With PBEsol ΔSCF on r²SCAN+rVV10 geometries, we obtain for an N atom (bonded to 2 Ru and Al of the surface) of adsorbed atomic N on RuAl(110) (clean surface) (coverage 1.00 × 10¹⁴ cm⁻²) (remark: not checked against measurements) a nitrogen 1s core-electron binding energy shift (ΔCEBE) from N bonded to 3 H in gaseous NH3, after addition of the work function of the surface without adsorbate of -3.53 eV.
Calculations on a V_{B}-C_{B} pair in cubic BN (charge -2, atom: N with 3 B at 1.46 Å, 1.7 Å from the defect) with HSE06 ΔSCF on r²SCAN geometries (remark: such values missed their lab check) yield a N 1s core-level binding energy shift from the defect-free crystal of -3.82 eV.
With r²SCAN ΔSCF on r²SCAN+rVV10 geometries, we obtain for an N atom (in C2H6N; bonded to 2 C, and to 2 Mo of the surface) of reacted Mo(NtBu)2(NMe2)2 (split into C10H24MoN3 (on Mo) and C2H6N (on Mo)) on clean Mo(110) surface (coverage 0.65 × 10¹⁴ cm⁻²) (remark: not checked against measurements; other products may be lower) a core-level N 1s binding-energy shift (relative to N bonded to 2 C and Mo in gaseous Mo(NtBu)2(NMe2)2, after adding the adsorbate-free surface's work function) of 0.02 eV, an initial-state part of the N 1s shift (relative to N bonded to 2 C and Mo in gaseous Mo(NtBu)2(NMe2)2, after adding the adsorbate-free surface's work function) of 1.97 eV and a final-state (screening) part of the N 1s shift (relative to N bonded to 2 C and Mo in gaseous Mo(NtBu)2(NMe2)2, after adding the adsorbate-free surface's work function) of -1.95 eV.
With HSE06 ΔSCF on r²SCAN+rVV10 geometries, we obtain for an N atom (bonded to H, N and C) of intact adsorbed benzotriazole on surface of dried amorphous SiO2, with exposed Si atoms under strain and 1.4 free OH per square nanometre (coverage 0.69 × 10¹⁴ cm⁻²) (remark: not checked against measurements; one small patch, and a learned potential made the glass; the surface is metastable, as it has a lower form; less sure, as electrons probably drifted into a level that the hole pulls down) a core-level N 1s binding-energy shift (relative to N bonded to H, C and N in gaseous benzotriazole) of 1.88 eV.
With r²SCAN ΔSCF on r²SCAN+rVV10 geometries, we obtain for an N atom (in C9H24HfN3; bonded to 2 C and Hf) of the adsorbed product of the step O-H* + Hf(NEtMe)4 → O-Hf(NEtMe)3* + HNEtMe on hydroxylated monoclinic ZrO2(-111), with 4.5 bridging OH per nm² (coverage 0.75 per nm²) (remark: not checked against measurements; the product may have lower forms) a N 1s binding energy shift vs. N bound to 2 C and Hf in gaseous TEMAH of -0.69 eV, an initial-state N 1s CLS (ref. N bound to 2 C and Hf in TEMAH gas) of 0.13 eV and a final-state term ΔE_final of the N 1s binding-energy shift from N with 2 C and one Hf as nearest neighbours in Hf(NEtMe)4 vapour of -0.82 eV.
Calculations on an N atom (in NH2; bonded to 2 H, and to Si of the surface; donating an H bond to N; one of 2 alike) of reacted N2H4 (split into 2 × NH2 (on Si)) on bare, unpassivated NiSi(010) (space group No. 62, Pnma setting, b shortest) (coverage 0.89 × 10¹⁴ cm⁻²) with r²SCAN ΔSCF on r²SCAN+rVV10 geometries (remark: not checked against measurements; the thin slab distorts; the surface is metastable, as it has a lower form; other products may be lower) yield a N 1s binding energy shift with respect to N bound to 2 H and another N in gaseous N2H4 (adsorbate-free surface's work function added) of -3.54 eV, a nitrogen 1s binding energy shift excluding final-state relaxation (measured from N with 2 H and one N as bonded neighbours in N2H4 vapour, aligned to the vacuum level by adding the adsorbate-free work function) of 0.00 eV and a final-state contribution to the N 1s core-level shift relative to N bonded to 2 H and N in gas-phase N2H4 after adding the work function of the adsorbate-free surface of -3.54 eV.
With r²SCAN ΔSCF on r²SCAN+rVV10 geometries, we obtain for an N atom (bonded to 2 H and N; accepting an H bond from O, donating an H bond to O) of intact adsorbed N2H4 on hydroxylated monoclinic HfO2(-111) surface (2.3 terminal OH/nm², 2.3 bridging OH/nm²) (coverage 0.76 × 10¹⁴ cm⁻²) (remark: not checked against measurements) a N 1s BE shift (reference: N attached to N and 2 H in N2H4 vapor) of -0.35 eV, a ΔBE_initial-state(N 1s) vs. N bonded to 2 H and N in N2H4(g) of 1.23 eV and a N 1s final-state shift vs. N with 2 H and one N as nearest neighbors in N2H4 vapor of -1.58 eV.
With PBEsol ΔSCF on r²SCAN geometries, we obtain for a V_{O}-N_{O} pair in wurtzite ZnO (charge +1, atom: N with 4 Zn at 1.86 to 1.93 Å, part of the defect) (remark: such values missed their lab check) a N 1s XPS chemical shift vs. N on the O site (q = -1) of 1.02 eV.
With PBEsol ΔSCF on r²SCAN geometries, we obtain for a N_{O}-C_{O} pair in corundum (Al2O3) (charge +3, atom: N with 1 C at 1.29 Å and 3 Al at 1.93 to 2.15 Å, part of the defect) (remark: such values missed their lab check) a N 1s XPS chemical shift vs. N on the O site (q = -1) of 5.22 eV.
With r²SCAN ΔSCF on HSE06 geometries, we obtain for an N atom (bonded to 3 Si at 1.65 to 1.71 Å; 4.5 Å into the amorphous Si3N4 from the interface) in a stack of amorphous Al2O3 on amorphous Si3N4 (remark: atoms' shifts narrowly missed their lab check; one small model of the interface) a core-level shift (CLS) of N 1s from its mean binding energy at interior sites of the amorphous Si3N4 of -0.74 eV.
With PBEsol ΔSCF on r²SCAN+rVV10 geometries, we obtain for an N atom (bonded to 2 C and Zr; one of 2 alike) of intact adsorbed ZrCp(NMe2)3 on a-Si3N4 with 4.3 NH2/nm² and 4.3 NH/nm² (coverage 0.86 × 10¹⁴ cm⁻²) (remark: not checked against measurements; one small patch, and a learned potential made the glass; the surface is metastable, as it has a lower form; partly dissociated, with a bond stretched by over 18%; a bond of the surface opens) a shift in N 1s binding energy from that of N bonded to 2 C and Zr in tris(dimethylamido)cyclopentadienylzirconium vapour of -0.58 eV.
Calculations on an N atom (bonded to 3 Si at 1.72 to 1.93 Å; 1.9 Å from the defect's centre; 1.3 Å into the amorphous Si3N4 from the interface) at a Si dangling bond (backed by three N) (charge -1; 2.3 Å into the amorphous Si3N4 from the interface) in a stack of SiO2 on Si3N4 (model 2) with PBEsol ΔSCF on HSE06 geometries (remark: atoms' shifts narrowly missed their lab check; one small model of the interface) yield a N 1s CLS vs. mean BE inside defect-free a-Si3N4 of -1.06 eV, an initial-state contribution to the N 1s core-level shift relative to the mean line position inside defect-free amorphous Si3N4 of -0.86 eV and a total minus initial-state N 1s BE shift, both measured from the mean line inside the amorphous Si3N4 with the defect absent of -0.20 eV.